Computed values

- molybdenum disilicide (I4/mmm, #139), cleavage fracture on a (001) plane decorated with Mn_Mo substitutional defects, C11b structure, 2.44 Mn per nm² or 1 per 4 primitive cells of the plane, neutral cell, cut between atomic planes 1.33 Å apart, with Si outermost on both sides: r²SCAN (remark: not checked against measurements) change in the rigid work of separation per Mn atom (from the pure crystal's) -0.55 eV, peak traction (in rigid separation) 34.2 GPa, relative change in the peak traction (from the pure crystal's) -3.3 %